crystal  system  method  remark  result
clean (0001) face of Al<sub>2</sub>O<sub>3</sub> in the alpha phase  Ta atom (bonded to 5 F, and to 3 O of the surface) of intact adsorbed TaF5, surface coverage 0.73 nm⁻²  r2SCAN ΔSCF on r2SCAN+rVV10 geometries  its lab check passed, but had no case like this; its calibration, in a metal, may not carry over; less sure, as electrons probably drifted into a level that the hole pulls down; less sure for a transition metal in a compound  E<sub>B</sub>(Ta 4f7/2) (adsorbate-free surface E<sub>vac</sub> = 0, calibrated to one experimental line) 33.33 eV
uncovered (110) face of tantalum  surface Ta atom (bonded to 10 Ta, and to Si of the adsorbate; 0.1 Å above the adsorbate-free surface's top heavy atom) beside reacted SiH3(NiPr2) (split into C6H14NSi (on Ta) and 3 × H (on Ta)), surface coverage 0.81 nm⁻²  PBEsol ΔSCF on r2SCAN+rVV10 geometries  its lab check passed, but had no case like this; other products may be lower  Ta 4f7/2 core-level binding energy relative to E<sub>F</sub> (calibrated against one experimental peak) 22.05 eV; Ta 4f7/2 core-level shift with respect to the substrate line 0.48 eV
bare Si(100) p(2×2) surface with tilted dimers  Ta atom (bonded to 4 N, and to Si of the surface) of intact adsorbed Ta(NtBu)(NEt2)3, surface coverage 0.42 nm⁻²  HSE06 ΔSCF on r2SCAN+rVV10 geometries  its lab check passed, but had no case like this; its calibration, in a metal, may not carry over; at best metastable, as a reacted form is lower; less sure, as electrons probably drifted into a level that the hole pulls down; less sure for a transition metal in a compound  E<sub>B</sub>(Ta 4f7/2) (adsorbate-free surface E<sub>vac</sub> = 0, calibrated to one experimental line) 29.46 eV
TaN(100) (cubic, clean, distorted)  surface Ta atom (bonded to 5 N, and to Ge of the adsorbate; 0.6 Å below the adsorbate-free surface's top heavy atom) beside reacted GeCl4 (split into Cl2Ge (on Ta) and 2 × Cl (on Ta)), surface coverage 0.65 nm⁻²  RPBE ΔSCF on r2SCAN+rVV10 geometries  its lab check passed, but had no case like this; the thin slab distorts; the surface is metastable, as it has a lower form; the slab is probably too thin, so it may be 0.4 eV off; its calibration, in a metal, may not carry over; other products may be lower  Ta 4f7/2 core-level binding energy relative to E<sub>F</sub> (calibrated against one experimental peak) 23.34 eV